Calculations on Bi substituting for Sb in GdSb [Fm-3m] (1 in 16) with r²SCAN yield a density of states within about 0.4 eV of the Fermi energy of 0.108 states/eV per atom, a spin polarization P close to the Fermi level of 23.75 %, a total magnetic moment per cell of 112.2 Bohr magnetons and a largest on-site spin moment of 7.042 Bohr magnetons.
With PBE, we obtain for ReTe₂ [Pa3̄, cubic] (remark: doubtful) a density of states within about 0.4 eV of the Fermi energy of 0.994 states/eV per atom.
Calculations on Co3Ni3Sn4Te3S [Cm] with PBEsol yield a density of states within about 0.4 eV of the Fermi energy of 0.679 states/eV per atom.
With PBE, we obtain for a Ti substitutional on Zr (site 2 of 2) in ordered Hf₀.₅Zr₀.₅H₂ [Imma, orthorhombic] (1 in 4) a density of states within about 0.4 eV of the Fermi energy of 0.267 states/eV per atom.
With r²SCAN, we obtain for a neutral Hg vacancy in MgHg2N2 [P-3m1] (35-atom cell) a density of states within about 0.4 eV of the Fermi energy of 0.435 states/eV per atom.
With LDA, we obtain for a Sb substitutional on Se (site 3 of 3) in ordered PtS₀.₅Se₁.₅ [P3m1, trigonal] (8.33% Sb) (remark: doubtful: the average over energy may be far from the value at the Fermi level itself, and can even change the other way) a density of states within about 0.4 eV of the Fermi energy of 0.250 states/eV per atom.
Calculations on ordered Ge₀.₅Si₂Sn₀.₅C₂ [P3m1, trigonal] with GFN1-xTB (tight binding) yield a density of states within about 0.4 eV of the Fermi energy of 0.092 states/eV per atom.
Calculations on a S substitutional on Cl in a sheet of ClZr (25% S) with PBEsol (remark: doubtful) yield a density of states within about 0.4 eV of the Fermi energy of 0.385 states/eV per atom.
Calculations on FePdSi₄ [R3̄m, rhombohedral] with LDA yield a density of states within about 0.4 eV of the Fermi energy of 0.370 states/eV per atom.
With LDA, we obtain for Fe₃Mn₃PSb₂ [P6̄, hexagonal] a density of states within about 0.4 eV of the Fermi energy of 0.769 states/eV per atom, a spin polarization P close to the Fermi level of -40.39 % and a largest on-site spin moment of 2.912 Bohr magnetons.
With PBE, we obtain for a Li substitutional on Mg in antiperovskite CMgNi₃ (25% Li) (remark: doubtful) a density of states within about 0.4 eV of the Fermi energy of 0.672 states/eV per atom.
Calculations on AlAu₂Mg [P6₃/mmc, hexagonal] with r²SCAN yield a density of states within about 0.4 eV of the Fermi energy of 0.211 states/eV per atom.
With PBE, we obtain for a B substitutional on N in ε-Fe₃N (25% B) a density of states within about 0.4 eV of the Fermi energy of 0.830 states/eV per atom, a spin polarization P close to the Fermi level of -35.67 %, a total magnetic moment per cell of 24.94 Bohr magnetons and a largest on-site spin moment of 2.142 Bohr magnetons.
With PBE, we obtain for a neutral Ti vacancy in C54-Si₂Ti (36-atom cell) a density of states within about 0.4 eV of the Fermi energy of 0.410 states/eV per atom.
Calculations on a neutral Ni-on-Co antisite in Co3NiSi8 [Pm-3m] (24-atom cell) with LDA yield a density of states within about 0.4 eV of the Fermi energy of 0.234 states/eV per atom.
Calculations on C₂MoTiW [R3m, rhombohedral] with r²SCAN yield a density of states within about 0.4 eV of the Fermi energy of 0.564 states/eV per atom.